Crystal	Space group	System	Theory	Remark	Result	experiment
gas-phase ligand exchange Ru(C2H5)Cp(CO)2 + SiH3N(CH3)2 → Ru(N(CH3)2)Cp(CO)2 + SiH3CH2CH3	-	-	r2SCAN-D4//ωB97X-D3(BJ)	not checked against measurements	molar reaction enthalpy Δ$_{r}$H at T = 298 K 60.7 kJ/mol	-
isolated slab with 8 metal-atom layers built from bulk ferroelectric Pca21 HfO$_{2}$ in the (100) orientation	-	polar axis: c, adsorbed H$_{2}$O: 2 per face, cell area: 25 Å²	HSE06 on r2SCAN+rVV10 geometries	not checked against measurements; sensitive to the arrangement of H	magnitude of the vacuum-level offset between the two faces 0.01 eV; change in ionization potential relative to the bare film (from the bulk VBM, averaged over both surfaces) -1.81 eV	-
gas-phase reaction SiH$_{3}$N(CH$_{3}$)$_{2}$ + HCl → SiH$_{2}$ClN(CH$_{3}$)$_{2}$ + H$_{2}$	-	-	transition-state theory with Eckart tunneling on r2SCAN-D4//ωB97X-D3(BJ)	the same calculation in ωB97M-V missed its lab check on rates	log10 k$_{HPL}$ at 100 °C (k in cm³/molecule/s) -26.6; log10 k$_{HPL}$ at 200 °C (k in cm³/molecule/s) -23.8; log10 k$_{HPL}$ at 300 °C (k in cm³/molecule/s) -22.0; log10 k$_{HPL}$ at 400 °C (k in cm³/molecule/s) -20.7	-
amorphous Si3N4 with 4.3 NH2 and 4.3 NH per nm²	-	reaction N-H* + HfCp(NMe2)3 → N-Hf(C5H5)(NMe2)2* + HNMe2 (HfCp(NMe2)3 = (cyclopentadienyl)tris(dimethylamido)hafnium) at a full inhibitor layer of hexafluoroacetylacetone (enol) (bound by Hhfac + NH2* → C5HO2F6* + NH3; 1.7 per nm²), 1.16 nm² cell	rev-vdW-DF2//r2SCAN+rVV10	not checked against measurements; an unconfirmed saddle; its edge-sharing tetrahedra may be unusually reactive; one patch of a glass that a learned potential made; the slab has a lower form	transition-state energy referenced to the reactants at infinite separation 1.53 eV; E$_{TS}$ − E$_{IS}$, with the adsorbed state as initial state (IS) 2.11 eV; ΔE$_{TS}$ = E$_{TS}$(with inhibitor) − E$_{TS}$(without inhibitor), best site on each surface 1.83 eV	-
wet-etch step in which aqueous F⁻ breaks the Si-O bond of the SiO$_{2}$ cluster model SiF$_{3}$-OSi(OH)$_{3}$	-	1 M etchant, 3 more waters treated explicitly, associative channel, distinct from the lowest-lying path found	DLPNO-CCSD(T)/CBS//B3LYP-D4 plus ωB97M-V/SMD solvation	this method missed its lab check; rough, as a constrained structure stands in for a saddle	Gibbs energy of activation at 25 °C taken as the largest increase from the reactants or any preceding minimum 65.1 kJ/mol	-
unimolecular decomposition of CH$_{2}$ClBr(g) to CHClBr(g) and H(g)	-	-	PBE0-D3(BJ)//ωB97X-D3(BJ)	not checked against measurements	BDE at 0 K 3.91 eV	-
SrTiO$_{3}$ perovskite (2 Ta_Ti + 1 Sr vacancy per 4 f.u.)	-	lowest-energy config. found, stress = 0, SG C2, pseudocubic a ≤ b ≤ c	r2SCAN+rVV10	not checked against measurements; its symmetry isn't settled; omits the quantum motion that keeps real SrTiO3 non-polar; includes local shifts around the defects	mean Ti polar displacement along the a axis 0.000 angstrom; mean polar displacement Δ_Ti along b 0.027 angstrom; avg. Ti polar shift ∥ c 0.000 angstrom	-
cubic Cu	Fm-3m	(775) surface plane, unreconstructed (111) vicinal	r2SCAN+rVV10 on rescaled PBEsol geometries	not checked against measurements	electron work function 4.77 eV	Cu (Fm-3m): work function = 4.48 eV (approximate, photoelectric threshold)
an isolated pair of neutral Tl and Bi atoms	-	lowest electronic state found, classical scattering by the repulsive part of the potential, Tl striking Bi at rest, by laboratory energy	scalar-relativistic r2SCAN	not checked against measurements	nuclear stopping cross-section ε$_{n}$ at an incident energy of 198 eV 627 eV Å²; nuclear stopping cross-section ε$_{n}$ at an incident energy of 593 eV 1270 eV Å²; nuclear stopping cross-section ε$_{n}$ at an incident energy of 1978 eV 2520 eV Å²; nuclear stopping cross-section ε$_{n}$ at an incident energy of 5934 eV 4340 eV Å²	-
amorphous form of InGaZnO$_{4}$	-	Ga atom (bonded to 5 O; to 6 O without the defect; 3.97 Å from the defect) at an O vacancy (charge +2; the missing O was bonded to 1 In, 1 Ga and 1 Zn; nearest metals In at 2.1 Å, Zn at 2.2 Å, Ga at 2.4 Å, Zn at 2.9 Å and Zn at 3.0 Å)	LAK on r2SCAN geometries	such values missed their lab check; a learned potential made the glass	⁷¹Ga quadrupole coupling C_Q (eQV_zz/h) 14.2 MHz	-
clean (110) facet of rutile-structured TiO$_{2}$	-	ligand transfer O* + CCl4 → O-CCl3* + Cl*, which hands Cl to a top Ti atom (originally bonded to 5 O), A = 1.15 nm² per surface cell	HSE06-D3(BJ)//r2SCAN+rVV10	not checked against measurements; other bonds change too; sensitive to the slab's thickness	reaction energy with the separated reactants as the zero of energy -2.77 eV	-
methylated amorphous SiO2 (a model of SiOCH), with 2.8 Si-CH3 and 1.4 OH per nm²	-	methanethiol adsorbed, 1.45 nm² cell	rev-vdW-DF2//r2SCAN+rVV10	not checked against measurements; one patch of a glass that a learned potential made; the slab may have a lower form	energy change on adsorption of the intact molecule (negative if bound) -0.55 eV	-
elementary step CNH$_{2}$* → NH$_{2}$* + C* on TaSi$_{2}$(10-12) with Si termination	-	-	RPBE//rev-vdW-DF2	the surface itself rearranges	E$_{TS}$ − E$_{IS}$, with the adsorbed reactant as initial state 1.04 eV	-
cubic Ir	Fm-3m	randomly placed Al atoms on Ir sites, defect-to-lattice-site ratio 12.0:100	LDA on PBEsol geometries	-	g(E$_{F}$), electronic density of states per atom at the Fermi level 0.84 states/(eV atom)	-
surface-fluorinated wurtzite ZnO(10-10), θ(F) = 11.9 nm⁻²	-	reaction Zn* + 2 F* + 2 SiI4(g) → Zn vacancy + ZnI2(g) + 2 SiFI3(g) at a top Zn atom (originally bonded to 4 F and 1 O), A = 1.34 nm² per surface cell	rev-vdW-DF2//r2SCAN+rVV10	r2SCAN+rVV10 missed its lab check on which materials etch; the surface is metastable, as it has a lower form	overall reaction energy per removed atom -0.49 eV	-
Zn$_{0.67}$Mg$_{0.33}$O (wurtzite), Sc content 4.17% of cation sites, compensating cation vacancies 2.08% of cation sites	-	single-domain, fully relaxed Zn$_{29}$Mg$_{16}$Sc$_{2}$O$_{48}$ supercell, one special quasi-random structure	DFT-PBEsol	not checked against measurements; functionals disagree widely	piezoelectric tensor element e33 1.90 C/m²	-
initially bare Ru(10-10), after adsorbing 2.2 O per nm²	-	0.92 nm² cell	rev-vdW-DF2//r2SCAN+rVV10	r2SCAN+rVV10 missed its lab check on level shifts; r2SCAN+rVV10's magnetism here may be an artefact	work function 5.30 eV; work function change upon surface modification 0.29 eV	-
diamond cubic Si	-	iron–tin defect pair (Fe$_{\mathrm{i}}$–Sn$_{\mathrm{Si}}$), charge +1, spin 3/2, about C2v symmetry, nucleus: Fe with 9 Si at 2.42 to 2.79 Å and 1 Sn at 2.76 Å, part of the defect and with the most spin	r2SCAN on HSE06 geometries	transition-metal guests' couplings missed their lab check; the orbital term is left out, and may be large	⁵⁷Fe Fermi contact coupling -9.65 MHz; anisotropic ⁵⁷Fe hyperfine coupling constant b (A∥ = a + 2b) -1.84 MHz	-
aqueous oxidation of the Si-P bond of SiH2(OH)-PH2 (a cluster model of phosphorus-doped silicon) by HO2⁻	-	stepwise oxidation mechanism, 3 additional explicit waters, etchant concentration 1 mol/L	r2SCAN-D4/SMD//B3LYP-D4	this method missed its lab check	G$_{rel}$ of the reactant complex (RC) at 25 °C, with the infinitely separated reactants set to zero -19.5 kJ/mol; activation free energy from the separated reactants to the first transition state (Si–O bond formation) at 25 °C 17.3 kJ/mol; ΔG of the adduct intermediate with respect to the separate reactants at 25 °C -7.0 kJ/mol; TS2 free energy at 25 °C referenced to infinitely separated reactants (P-O bond making, Si-P and O-O bond breaking, H transfer) -14.2 kJ/mol; ΔG(separated reactants → product complex) at 25 °C -410.5 kJ/mol	-
one Ir atom on free-standing monolayer 1H-MoSe2 with one Mo vacancy	-	-	RPBE on r2SCAN+rVV10 geometries	not checked against measurements; leaving the opening costs more	ΔE‡ for passage through the sheet from the most stable site 4.14 eV	-
a shorted capacitor of polar (Pca21) HfO2 (001) between Re(0001) electrodes	-	8 cation planes thick, hcp Re strained to fit the film, abrupt single-domain model, polarization counted from cubic fluorite	r2SCAN+rVV10	not checked against measurements; the electrode is strained by up to 5.3%	out-of-plane zero-field polarization of the structure at the film center, relative to cubic fluorite 65.1 μC cm⁻²; electric displacement field at the center of the film 67.8 μC cm⁻²; strain normal to the interface at the film's mid-thickness, taking bulk with the same in-plane lattice as zero -0.5 %	-
SiCl$_{2}$F$_{2}$ adsorbed on the (10-12) facet of NbSi$_{2}$ with Si as the terminating layer	-	-	rev-vdW-DF2	this method missed its lab check on binding energies	ΔG of adsorption at 200 °C and a pressure of 10 Pa, harmonic adsorbate model 0.88 eV; ΔG of adsorption at 300 °C and a pressure of 10 Pa, harmonic adsorbate model 1.11 eV; ΔG of adsorption at 400 °C and a pressure of 10 Pa, harmonic adsorbate model 1.35 eV	-
Si2N2O	Cmc21	C on N's site next to a vacancy of N, charge +3, spin 1/2, about C1 symmetry, nucleus: O with 2 Si at 1.62 to 1.63 Å, 2.79 Å from the atom with the most spin	DD-PBE0 on HSE06 geometries	-	a$_{iso}$(¹⁷O) -5.95 MHz; anisotropic ¹⁷O hyperfine coupling constant b (A∥ = a + 2b) -4.21 MHz; nuclear quadrupole coupling constant of ¹⁷O -5.22 MHz; net unpaired spin inside the atomic Voronoi polyhedron 0.024 electrons	-
hydroxylated m-ZrO$_{2}$(-111) with 4.5 × 10¹⁴ bridging OH/cm²	-	reaction O-H* + Ru(tmm)(CO)3 → O-Ru(CO)3(tmm·H)* (Ru(tmm)(CO)3 = tricarbonyl(trimethylenemethane)ruthenium) at a full inhibitor layer of bis(dimethylamino)dimethylsilane (bound by SiMe2(NMe2)2 + H* → SiC4H12N* + C2H7N; 2.3 per nm²), 1.33 nm² slab cell, gas phase at 10 Pa	transition-state theory on optB88-vdW//r2SCAN+rVV10	not checked against measurements; from a constrained structure, not a true saddle; other bonds change too; the final products' energy is unknown; the reference layer relaxed to a lower form; with estimated vibrations	lg(r$_{net}$ / s⁻¹) per site, competing pathways excluded, T = 150 °C -49.8; lg(r$_{net}$ / s⁻¹) per site, competing pathways excluded, T = 250 °C -40.4; lg(r$_{net}$ / s⁻¹) per site, competing pathways excluded, T = 350 °C -34.0	-